Calculated properties

MgV2O5 (Cmcm), temperature: 300 by Boltzmann equation in r2SCAN+U (remark: without scattering by spins) => κl,avg (300 K, phonon BTE, r2SCAN+U) 6.82 W/mK, lattice thermal conductivity along the least conductive direction at room temperature (r2SCAN+U) 4.94 W/mK, κ_lat anisotropy (most conductive over least conductive direction) at room temperature calculated with r2SCAN+U 1.6
Be2GeO4 (Pnnm) by r2SCAN, quasi-harmonic to first order => αV/3 at room temperature (r2SCAN) 7.4 ppm/K, r²SCAN mean coefficient of linear thermal expansion (CLTE) between 300 and 1000 K 9.9 ppm/K, mode-averaged Grüneisen parameter at room temperature calculated with the r²SCAN functional 1.53, (∂P/∂T)_V at room temperature (r2SCAN) 4.76 MPa/K
Fe4Pd3Pt (P4/mmm) by r²SCAN => V/N 13.8 Å³ per atom
Sb2Se2S (Pnma), temperature: 300 by derived from AMSET without the carriers' screening of phonons (r2SCAN's bands fitted to HSE06's, with spin-orbit coupling), and from the phonons' Boltzmann equation (r2SCAN+rVV10) => figure of merit zT at 900 K and optimal electron doping, with κl scaled from its 300 K value 0.96
L12 Cu3Al, spin-orbit: if heavy by r²SCAN => ρ(300 K) for 8 nm × 8 nm wire (r2SCAN, SOC-corrected where applicable) 12.7 micro-ohm cm
MnCo2 (I4/mmm) by r²SCAN => ρ 8.13 g/cm3, energy relative to the most stable decomposition products 13 meV atom⁻¹, cohesive energy of the solid 4.35 eV/atom, total density of states (TDOS) at EF 0.34 per eV per atom
NbWGeSi3 (P4mm) by r²SCAN => V/N 14.4 Å³ per atom
Co3RhSn3Ge3Te6 (R-3), temperature: 300 by derived from AMSET without the carriers' screening of phonons (r2SCAN's bands fitted to HSE06's, with spin-orbit coupling), and from the phonons' Boltzmann equation (r2SCAN) => peak n-type ZT at room temperature with the calculated lattice thermal conductivity 0.34
LiCu2S2 (I-42d) by r²SCAN => formation energy per atom -0.62 eV/atom
TlGa5Te8 (I-4m2), (411) surface by r2SCAN+rVV10 => γ_surf 0.44 J/m2
BaTi5N6 (P4/nmm) by r2SCAN, for the best-conducting or the mean polarisation (remark: above a zero of ε1 at 2.09 eV that is too damped to count) => lowest plasmon energy (best-conducting or mean polarization) 12.47 eV
Sr3Ni2O6 (R-3c) by r2SCAN+U (remark: the magnetic order is undecided) => magnetic moment 0.18 μ_B/atom
CaScB3O7 (Cmm2) by r²SCAN => ρ 3.62 g/cm3, energy relative to the most stable decomposition products 12 meV atom⁻¹, cohesive energy of the solid 6.78 eV/atom
Cu2SiTe3 (Cc) by r2SCAN+rVV10 => lattice thermal conductivity along the a axis at room temperature from the Boltzmann transport equation with r2SCAN 7.23 W/mK, κ_lat,b (300 K, BTE, r2SCAN) 6.78 W/mK, phonon thermal conductivity along the c axis at room temperature from r2SCAN Boltzmann transport calculations 7.03 W/mK, phonon mean free path at which the normalized cumulative κL reaches 0.5 (BTE with r2SCAN, T = 300 K) 152.4 nm, Tr(κL)/3 of the isotopically pure material at room temperature (BTE, r2SCAN functional) 7.10 W/mK, 4ph scattering rate Γ_4ph normalised by the total rate for heat-carrying modes at room temperature (BTE with r2SCAN force constants) 13.0 %
CaTa3Ir2PtCuSn4 (R3m), temperature: 300 by Boltzmann equation in PET-MAD, on a structure that the potential relaxed and DFT didn't => average lattice thermal conductivity at room temperature from the Boltzmann transport equation with a machine-learned potential 5.04 W/mK, κL along the highest-κL direction (BTE, MLIP, 300 K) 6.34 W/mK, smallest eigenvalue of κ_lat (ML potential, phonon BTE, T = 300 K) 2.44 W/mK, ratio of largest to smallest principal lattice thermal conductivity at room temperature from the phonon Boltzmann equation with a machine-learnt potential 2.59, directionally averaged lattice thermal conductivity κL of the isotopically pure crystal at room temperature from the phonon BTE with an ML potential 5.09 W/mK, phonon ⟨Γ/ω⟩ at room temperature (MLIP, BTE) 0.75 %
Sn2WS2 (P-6m2) by vdW-DF-cx => ρ 7.23 g/cm3, energy relative to the most stable decomposition products 98 meV atom⁻¹, total density of states (TDOS) at EF 0.29 per eV per atom
Li6SbTe2 (P-3m1) by r2SCAN+D4, with independent particles => k_film(248 nm) 1.69, index of refraction of the film at 248 nm 3.44
ZrSiS (P4/nmm) by r²SCAN => ρ 4.90 g/cm3, cohesive energy of the solid 5.79 eV/atom, total density of states (TDOS) at EF 0.12 per eV per atom; vs experiment: density = 4.96 g/cm³ (tetragonal, calculated from X-ray cell)
wurtzite BeO (P6_3mc) by r2SCAN+rVV10, from the elastic constants => polycrystalline P-wave velocity VP 12.17 km s⁻¹, polycrystalline shear wave velocity vs 7.42 km s⁻¹, θD from the elastic constants Cij 1284 K; vs experiment: longitudinal speed of sound = 11910 m/s (porosity 0.006), transverse speed of sound = 7.279 km/s (wurtzite, 298 K, Hill average of single-crystal elastic constants, ultrasonic pulse), Debye temperature = 1180 K (calorimetric)
Al2GeSe (P-4m2) by r2SCAN+rVV10 => magnetic moment 0.00 μ_B/atom
SrGa2N2 (R-3m) by r²SCAN => formation energy per atom -0.58 eV/atom
NdMnB4(111) slab (Pbam) by r²SCAN => work function φ 3.03 eV
Ca3Hf5N8 (R-3m) by r2SCAN, for the best-conducting or the mean polarisation => lowest plasmon energy (best-conducting or mean polarization) 1.87 eV
CuZnAuGeTe4 (I-4) by HSE06+D3 => calculated VBM–CBM gap 0.73 eV
Bi2Te3 (P63/mmc) by vdW-DF-cx => formation energy per atom -0.20 eV/atom; vs experiment: Bi2Te3 (R-3m): formation enthalpy = -77.4 kJ/mol (298 K)
LiBaGaP2 (I-4m2) by Meep, on r2SCAN with the gap of HSE06 => extinction ratio of the wire grid at 248 nm 38.1 dB, wire grid polarizer transmission (248 nm) 43 %
CdIn2SnP4 (I-4) by r2SCAN+rVV10 => ρ 4.79 g/cm3, energy relative to the most stable decomposition products 7 meV atom⁻¹, cohesive energy of the solid 3.29 eV/atom
rutile GeO2 (P42/mnm) by r²SCAN => λ (r2SCAN, electron doping of 0.1 e/atom) 1.69, α²F-weighted log-average phonon energy from r2SCAN with 0.1 excess electrons per atom 29.4 meV, r2SCAN superconducting transition temperature from anisotropic theory with 0.1 added electrons per atom 51.1 K, r2SCAN superconducting Tc for n-type doping of 0.1 electrons/atom 48.8 K
Ba2SrWO6 (P21/c), temperature: 300 by Boltzmann equation in the hybrid HSE06 => directionally averaged HSE06 κL at room temperature 0.99 W/mK, smallest principal value of the HSE06 BTE lattice thermal conductivity tensor at room temperature 0.96 W/mK, κL,max/κL,min at room temperature (HSE06, BTE) 1.06, mean frequency-normalised phonon linewidth at room temperature from HSE06 Boltzmann transport 6.25 %, off-diagonal fraction κOD/κL at room temperature from phonon Boltzmann transport at the HSE06 level 38.35 %
NaBi4Mg2O4F9 (I4/mmm) by HSE06 => magnetic moment 0.00 μ_B/atom
Fe2Al2SiB6 (Cmmm) by PBEsol => ρ 4.67 g/cm3, energy relative to the most stable decomposition products 143 meV atom⁻¹, total density of states (TDOS) at EF 0.34 per eV per atom
ordered Sn0.5Si3.5N5 (P2_1/m) by r²SCAN => modulus of rigidity (G) 75 GPa, modulus of elasticity in tension 187 GPa